First-principles data

crystal, space group, system, theory, remark, result
α-quartz SiO2, P3221, "Ge on Si's site, charge -1, spin 1/2, about C1 symmetry, nucleus: Ge with 4 O at 1.80 to 1.92 Å, part of the defect and with the most spin", r2SCAN on HSE06 geometries, "a lower, rearranged state exists; the isotropic part lacks core polarization", ⁷³Ge Fermi contact hyperfine interaction -753 MHz; anisotropic ⁷³Ge hyperfine coupling constant b (A∥ = a + 2b) -11.9 MHz
AlH2(acac) fragment on mixed-terminated (Al/Sc) Al3Sc(111), -, acac: acetylacetonate, rev-vdW-DF2, this method missed its lab check on binding energies, "ΔG of adsorption at 200 °C and a pressure of 10 Pa, harmonic adsorbate model -0.29 eV; ΔG of adsorption at 300 °C and a pressure of 10 Pa, harmonic adsorbate model 0.03 eV; ΔG of adsorption at 400 °C and a pressure of 10 Pa, harmonic adsorbate model 0.34 eV"
lithium niobate, R3c, "LiNbO3-type structure, in hydrostatic tension", r2SCAN, -, elastic modulus under equal triaxial loading (3B = 3 × bulk modulus) 356 GPa
the aqueous equilibrium [Au(H2O)4]³⁺ + C3H3N2⁻ ⇌ [Au(C3H4N2)(OH)(H2O)2]²⁺ + H2O, -, "ligand, in any protonation state: pyrazole", r2SCAN-D4/SMD//B3LYP-D4 with 12 explicit outer waters, the same calculation in ωB97M-V/SMD missed its lab check; the method's mean absolute error on like measurements is 1.9 log units, common logarithm of the equilibrium binding constant at 25 °C 24.0
aqueous reaction with reactants H2O2 and Si(SiH3)4 and products H2O and Si(SiH3)3(OSiH3), -, "pure water as a continuum only, non-dissociated solutes at 1 mol/L", DLPNO-CCSD(T)/CBS//B3LYP-D4 plus ωB97M-V/SMD solvation, checked against only a few measurements, free energy of reaction ΔGr (T = 25 °C) -471.8 kJ mol⁻¹
atomic O adsorbed on bare amorphous HfO2, -, coverage 0.84 per nm², r2SCAN+rVV10, "one small patch, and a learned potential made the glass", "E_def,surf 0.93 eV; interaction term of the adsorption energy, with adsorbate and surface in their deformed geometries -3.78 eV; nonlocal correlation contribution to the adsorption energy (dispersion) -0.12 eV; zero-point energy change upon adsorption (ΔZPE) 0.08 eV; highest adsorbate harmonic frequency 893 cm-1"
Al3O3N in non-crystalline form, -, "reaction Al-N + H2O → Al-OH + H-N of one molecule with one Al-N bond, for one 1.87 Å bond picked to give a low-energy transition state, where N bonded to 4 Al (at 87°, 116° and 129° to the bond) is displaced from Al bonded to 3 O and 1 N", PBE0-D3(BJ) on r2SCAN+rVV10 geometries, not checked against measurements; a learned potential made the glass; other bonds change too; the search is unsure in glasses with a metal, reactant complex energy with respect to the isolated molecule and the empty glass -0.14 eV
melt-quenched amorphous InGaZnO4 (quench rate 270 K/ps), -, "In atom (bonded to 6 O; 2.88 Å from the defect) at interstitial H (charge -1; as a hydroxyl; nearest metals Zn at 2.6 Å, Zn at 2.7 Å, Zn at 2.8 Å, In at 2.9 Å and In at 3.3 Å)", LAK on r2SCAN geometries, "such values missed their lab check, which had only other elements; a learned potential made the glass; metals trap two of the electrons, and in HSE06 such forms are almost never as stable as charge +1; includes a lasting rearrangement of the glass", nuclear quadrupole interaction constant C_Q(¹¹⁵In) 314 MHz
gaseous TeH(OSiMe3), -, name: hydrido(trimethylsiloxo)tellurium, ωB97M-V//ωB97X-D3(BJ), -, proportion of Te 5p character in the extra electron's orbital in the optimised anion structure 69 %; proportion of O 2p character in the extra electron's orbital in the optimised anion structure 21 %; root-mean-square orbital radius r_rms of the excess electron (relaxed anion) 2.1 angstrom
gaseous ZrCpF⁻, -, "quartet, anion of: (cyclopentadienyl)fluorozirconium", ωB97M-V//ωB97X-D3(BJ), a ground state's spin is unsure, electronic energy of the doublet relative to the quartet -0.08 eV
2H-MoTe2, P63/mmc, Se on Te's site, DD-RSH-CAM, -, single stable charge state of the dopant 0.00 e
clean Ge(001)-2×1, -, "reaction Sn (adatom) + Ge (top layer) → Sn (top layer) + Ge (adatom) (an adatom's exchange into the top layer), 2.56 nm² cell", transition-state theory on HSE06-D3(BJ)//r2SCAN+rVV10, not checked against measurements; its electronic state is in doubt, log10(k/s⁻¹) at 300 °C 6.9; log10(k/s⁻¹) at 400 °C 7.7; log10(k/s⁻¹) at 500 °C 8.3
the reaction Al(Me-amd)(CH3)* → Al(Me-amd)* + CH3* on Al-terminated RuAl(100), -, "Me-amd: N,N'-dimethylacetamidinate", r2SCAN+rVV10//rev-vdW-DF2, the same calculation in rev-vdW-DF2 missed its lab check, "forward barrier Ea,fwd, referenced to the adsorbed reactant 1.07 eV"
gas-phase reaction [Sn(OMe)4]2 → 2 Sn(OMe)4, -, -, a collision-limit estimate on ωB97M-V//PBE0-D3(BJ), not checked against measurements, log10 of the upper limit to the high-pressure-limit rate constant (s⁻¹) at 200 °C 3.7; log10 of the upper limit to the high-pressure-limit rate constant (s⁻¹) at 300 °C 6.6; log10 of the upper limit to the high-pressure-limit rate constant (s⁻¹) at 400 °C 8.5
SiF2CH3* → SiFCH3* + F* on the Si-terminated CoSi2(111) surface, -, -, r2SCAN+rVV10//rev-vdW-DF2, the same calculation in rev-vdW-DF2 missed its lab check, "forward barrier Ea,fwd, referenced to the adsorbed reactant 0.46 eV"
"*CH3NH2 → *CH3NH + *H on t-WSi2(112) (tetragonal phase, Si-terminated)", -, -, optB88-vdW//rev-vdW-DF2, the same calculation in rev-vdW-DF2 missed its lab check, "forward barrier Ea,fwd, referenced to the adsorbed reactant 0.91 eV; saddle-point energy with respect to the gaseous reactant -0.36 eV"